clean tungsten (110) surface, (cyclopentadienyl)trimethoxohafnium adsorbed on a full inhibitor layer of butanethiol (bound by BuSH → C4H9* + S* + ½ H2; 2.7 per nm²), less one molecule per cell,, 1.48 nm² supercell; r2SCAN+rVV10 (remark: not checked against measurements); energy of molecular adsorption, with negative values meaning bound: -1.05 eV
clean ruthenium (0001) surface, MoO2Br2 adsorbed, 1.01 nm² supercell; rev-vdW-DF2//r2SCAN+rVV10 (remark: this method missed its lab check on desorption; the adsorbed molecule has a nearly broken bond); energy of molecular adsorption, with negative values meaning bound: -3.67 eV
clean molybdenum (110) surface, HfCl4 adsorbed on a full inhibitor layer of pyridine (bound by pyridine → C5H4N* + ½ H2; 4.6 per nm²), less one molecule per cell,, 1.54 nm² supercell; r2SCAN+rVV10 (remark: not checked against measurements; the inhibitors move aside, over an unknown barrier); energy of molecular adsorption, with negative values meaning bound: -1.49 eV
hydroxylated monoclinic ZrO2 (-111) surface with a bridging OH density of 4.5 nm⁻², bis(ethylcyclopentadienyl)ruthenium adsorbed on a full inhibitor layer of aniline (bound by aniline + OH* → C6H6N* + H2O; 2.3 per nm²), 1.33 nm² supercell; optB88-vdW//r2SCAN+rVV10 (remark: not checked against measurements); energy of molecular adsorption, with negative values meaning bound: -1.21 eV
a-SiO2 with a surface OH coverage of 4.1 per nm², MoF6 adsorbed on a full inhibitor layer of butylphosphonic acid (bound by BuPO3H2 + OH* → PC4H10O3* + H2O; 3.4 per nm²), less one molecule per cell,, 1.45 nm² supercell; rev-vdW-DF2//r2SCAN+rVV10 (remark: not checked against measurements; includes a rearrangement of the surface; one patch of a glass that a learned potential made; the slab has a lower form); energy of molecular adsorption, with negative values meaning bound: -0.77 eV
clean platinum (111) surface, tricarbonyl(trimethylenemethane)ruthenium adsorbed, 1.07 nm² supercell; optB88-vdW//r2SCAN+rVV10 (remark: not checked against measurements; its electronic state is in doubt; the adsorbed molecule has a nearly broken bond); energy of molecular adsorption, with negative values meaning bound: -3.35 eV
a-HfO2 with a surface OH coverage of 6.7 per nm², tetrakis(dimethylamido)hafnium adsorbed on a full inhibitor layer of ethanol (bound by EtOH + OH* → C2H5O* + H2O; 5.9 per nm²), 1.19 nm² supercell; rev-vdW-DF2//r2SCAN+rVV10 (remark: not checked against measurements; one patch of a glass that a learned potential made); energy of molecular adsorption, with negative values meaning bound: -0.68 eV
clean TiN(100), tricarbonyl(2,3-dimethylbutadiene)ruthenium adsorbed on a full inhibitor layer of acetylacetone (enol) (bound by Hacac → C5H7O2* + ½ H2; 3.4 per nm²), 1.78 nm² supercell; rev-vdW-DF2//r2SCAN+rVV10 (remark: not checked against measurements; its electronic state is in doubt); energy of molecular adsorption, with negative values meaning bound: -0.42 eV
clean C54-TiSi2(001) surface, HfCl4 adsorbed on a full inhibitor layer of 3-hexyne (bound by hexyne → C6H9* + H*; 2.6 per nm²), 1.57 nm² supercell; optB88-vdW//r2SCAN+rVV10 (remark: not checked against measurements; the slab has a lower form); energy of molecular adsorption, with negative values meaning bound: -0.55 eV
native oxide of molybdenum, modeled as amorphous MoO3 with 4.1 OH per nm², HfCl4 adsorbed on a full inhibitor layer of (dimethylamino)trimethylsilane (bound by SiMe3(NMe2) + H* → SiC3H9* + C2H7N; 2.7 per nm²), 1.46 nm² supercell; HSE06-D3(BJ)//r2SCAN+rVV10 (remark: not checked against measurements; one patch of a glass that a learned potential made); energy of molecular adsorption, with negative values meaning bound: -0.94 eV
a-TiO2 with a surface OH coverage of 4.1 per nm², H2 adsorbed on a full inhibitor layer of acetic acid (bound by AcOH + OH* → C2H3O2* + H2O; 4.1 per nm²), 1.46 nm² supercell; r2SCAN+rVV10 (remark: this method missed its lab check on layers' densities and losses; one patch of a glass that a learned potential made); energy of molecular adsorption, with negative values meaning bound: -0.08 eV
amorphous Si3N4 with 4.3 NH2 and 4.3 NH per nm², pentakis(dimethylamido)tantalum adsorbed, 1.16 nm² cell; optB88-vdW//r2SCAN+rVV10 (remark: not checked against measurements; one patch of a glass that a learned potential made; the slab has a lower form); energy of molecular adsorption, with negative values meaning bound: -1.27 eV